Computed values

DD-PBE0 on HSE06 geometries run on rutile TiO2, vanadium replacing Ti, charge 0, spin 1/2, about C2v symmetry, nucleus: Ti with 6 O at 1.90 to 2.01 Å, 2.92 Å from the atom with the most spin, mean of 2 alike (remark: its structure isn't quite that of the measured centre) finished: local spin population from Voronoi analysis = 0.008 electrons
PBEsol on HSE06 geometries run on HfZrO4 (Pc), Sb replacing Hf, polar orthorhombic phase, Hf and Zr in alternate (001) planes, charge 0, spin 1/2, about C1 symmetry, nucleus: Hf with 7 O at 2.06 to 2.26 Å, 3.69 Å from the atom with the most spin (remark: this charge is never the stable one) finished: local spin population from Voronoi analysis = 0.006 electrons
DD-PBE0 on HSE06 geometries run on baddeleyite (ZrO2), N replacing O paired with Nb replacing Zr, charge +1, spin 1/2, on the O site with 3 Zr at a mean 2.09 Å, about C1 symmetry, nucleus: Zr with 6 O at 2.06 to 2.25 Å and 1 N at 2.19 Å, 2.19 Å from the atom with the most spin (remark: this charge is never the stable one) finished: local spin population from Voronoi analysis = 0.002 electrons
DFT-HSE06 run on rutile SnO2 (P42/mnm), Ga on Sn's site next to Ga on Sn's site, charge -1, spin 1/2, about Cs symmetry, nucleus: Sn with 6 O at 2.06 to 2.08 Å, 4.68 Å from the atom with the most spin finished: local spin population from Voronoi analysis = -0.001 electrons
r2SCAN on HSE06 geometries run on 3C-SiC, C-on-Si antisite paired with the Si vacancy, 3C polytype, charge -1, spin 3/2, about Cs symmetry, nucleus: Si with 4 C at 1.87 to 1.91 Å, 1.89 Å from the atom with the most spin, mean of 2 alike finished: local spin population from Voronoi analysis = 0.004 electrons
DD-PBE0 on HSE06 geometries run on beta-Si3N4 (P63/m), C on Si's site next to Ti on Si's site, charge -1, spin 1/2, about Cs symmetry, nucleus: Si with 4 N at 1.68 to 1.76 Å, 3.01 Å from the atom with the most spin, mean of 2 alike finished: local spin population from Voronoi analysis = 0.009 electrons
DFT-HSE06 run on α-Al2O3, Ga replacing Al paired with Si replacing Al, charge 0, spin 1/2, about C3 symmetry, nucleus: Al with 6 O at 1.83 to 2.00 Å, 3.77 Å from the atom with the most spin, mean of 3 alike (remark: this charge is never the stable one) finished: local spin population from Voronoi analysis = 0.002 electrons, Ns↑ − Ns↓ in the atom's PAW sphere = 0.001 electrons
PBEsol on HSE06 geometries run on zinc-blende GaP (F-43m), P-on-Ga antisite, charge +1, spin 1/2, about C3v symmetry, nucleus: Ga with 4 P at 2.34 to 2.36 Å, 2.34 Å from the atom with the most spin, mean of 3 alike finished: local spin population from Voronoi analysis = 0.014 electrons
DFT-HSE06 run on β-Ga2O3, Pt replacing Ga, charge 0, spin 1/2, on the Ga site with 6 O at a mean 2.00 Å, about C1 symmetry, nucleus: Pt with 6 O at 2.01 to 2.29 Å, part of the defect and with the most spin finished: local spin population from Voronoi analysis = 0.634 electrons, Ns↑ − Ns↓ in the atom's PAW sphere = 0.011 electrons, l = 1 component of the spin population in the atom's PAW sphere = 0.001 electrons, d-orbital spin population in the atom's PAW sphere = 0.621 electrons
DFT-HSE06 run on zircon-type HfSiO4, Fe replacing Hf, charge 0, spin 3, about C1 symmetry, nucleus: Si with 4 O at 1.59 to 1.67 Å, 3.28 Å from the atom with the most spin (remark: the ground state is unsure) finished: local spin population from Voronoi analysis = -0.010 electrons, Ns↑ − Ns↓ in the atom's PAW sphere = -0.003 electrons, l = 1 component of the spin population in the atom's PAW sphere = -0.009 electrons, d-orbital spin population in the atom's PAW sphere = -0.002 electrons
DD-PBE0 on HSE06 geometries run on zinc-blende InP (F-43m), Sn replacing In paired with the P vacancy, charge +1, spin 1/2, about Cs symmetry, nucleus: P with 3 In at 2.57 Å and 1 Sn at 2.61 Å, 4.83 Å from the atom with the most spin (remark: this charge is never the stable one) finished: local spin population from Voronoi analysis = 0.030 electrons
DD-PBE0 on HSE06 geometries run on polar orthorhombic HfO2 (Pca21), C replacing O paired with Ti replacing Hf, charge +1, spin 1/2, on the O site with 3 Hf at a mean 2.10 Å, about C1 symmetry, nucleus: Hf with 7 O at 2.04 to 2.42 Å, 3.23 Å from the atom with the most spin (remark: this charge is never the stable one; the electron may be partly the host's own) finished: local spin population from Voronoi analysis = 0.007 electrons
PBEsol on HSE06 geometries run on wurtzite GaN, Mn replacing Ga paired with a F interstitial defect, charge +2, spin 1/2, about Cs symmetry, nucleus: Mn with 4 N at 1.56 to 1.90 Å, part of the defect and with the most spin (remark: may be spin-contaminated) finished: local spin population from Voronoi analysis = 0.952 electrons
PBEsol on HSE06 geometries run on low quartz (SiO2), Ge replacing Si paired with Mg replacing Si, charge -1, spin 1/2, about C1 symmetry, nucleus: Si with 4 O at 1.61 to 1.62 Å, 5.78 Å from the atom with the most spin (remark: HSE06, which gave the structure, may spread the hole too far) finished: local spin population from Voronoi analysis = 0.000 electrons
DFT-HSE06 run on diamond cubic Si (Fd-3m), substitutional Au paired with a Mn interstitial defect, charge -1, spin 5/2, about C3v symmetry, nucleus: Au with 4 Si at 2.33 to 2.43 Å and 1 Mn at 2.52 Å, part of the defect, 2.52 Å from the atom with the most spin (remark: sensitive to the k-mesh) finished: local spin population from Voronoi analysis = 0.041 electrons, l = 1 component of the spin population in the atom's PAW sphere = 0.004 electrons, d-orbital spin population in the atom's PAW sphere = 0.018 electrons
r2SCAN on HSE06 geometries run on cubic Y2O3 (Ia-3), Al replacing Y paired with Hf replacing Y, charge 0, spin 1/2, on the Y site with 6 O at a mean 2.28 Å and the Y site with 6 O at a mean 2.28 Å, about C1 symmetry, nucleus: O with 4 Y at 2.23 to 2.31 Å, 4.09 Å from the atom with the most spin finished: local spin population from Voronoi analysis = 0.075 electrons
DD-PBE0 on HSE06 geometries run on zinc-blende SiGe, F interstitial defect paired with an O interstitial defect, an ordered alloy, charge 0, spin 1/2, about Cs symmetry, nucleus: Si with 4 Ge at 2.39 to 2.43 Å and 1 F at 2.70 Å, 6.13 Å from the atom with the most spin, mean of 2 alike (remark: this charge is never the stable one; sensitive to the k-mesh) finished: local spin population from Voronoi analysis = 0.021 electrons
r2SCAN on HSE06 geometries run on zircon-type ZrSiO4, Al replacing Si paired with a H interstitial defect, charge -1, spin 1/2, about C1 symmetry, nucleus: Si with 4 O at 1.62 to 1.63 Å, 2.98 Å from the atom with the most spin (remark: this charge is never the stable one) finished: local spin population from Voronoi analysis = 0.000 electrons
PBEsol on HSE06 geometries run on tetragonal SrTiO3, Co replacing Ti, charge -1, spin 2, about C1 symmetry, nucleus: Ti with 6 O at 1.84 to 2.04 Å, 3.87 Å from the atom with the most spin, mean of 3 alike (remark: the ground state is unsure; some of the distortion may be the host's own) finished: local spin population from Voronoi analysis = 0.014 electrons
DFT-HSE06 run on wurtzite AlN (P63mc), Ti on Al's site, charge 0, spin 1/2, about Cs symmetry, nucleus: Al with 4 N at 1.87 to 1.90 Å, 3.13 Å from the atom with the most spin, mean of 2 alike finished: local spin population from Voronoi analysis = 0.003 electrons, Ns↑ − Ns↓ in the atom's PAW sphere = 0.001 electrons, l = 1 component of the spin population in the atom's PAW sphere = 0.001 electrons
DFT-HSE06 run on hexagonal La2O3 (P-3m1), F replacing O paired with the La vacancy, charge -3, spin 1/2, on the O site with 4 La at a mean 2.39 Å, about Cs symmetry, nucleus: La with 7 O at 2.37 to 2.80 Å, 3.86 Å from the atom with the most spin finished: local spin population from Voronoi analysis = 0.076 electrons, l = 1 component of the spin population in the atom's PAW sphere = 0.003 electrons, d-orbital spin population in the atom's PAW sphere = 0.033 electrons, f-orbital spin population in the atom's PAW sphere = 0.009 electrons
DFT-HSE06 run on zinc-blende GaAs, Si replacing As paired with the As vacancy, charge +1, spin 1/2, about Cs symmetry, nucleus: Ga with 4 As at 2.45 to 2.48 Å, 4.03 Å from the atom with the most spin (remark: this charge is never the stable one) finished: local spin population from Voronoi analysis = 0.017 electrons, Ns↑ − Ns↓ in the atom's PAW sphere = 0.004 electrons, l = 1 component of the spin population in the atom's PAW sphere = 0.009 electrons, d-orbital spin population in the atom's PAW sphere = 0.002 electrons
r2SCAN on HSE06 geometries run on C (Fd-3m), Na on C's site, charge 0, spin 3/2, about Td symmetry, nucleus: C with 4 C at 1.48 to 1.55 Å, 1.48 Å from the atom with the most spin, mean of 12 alike finished: local spin population from Voronoi analysis = -0.004 electrons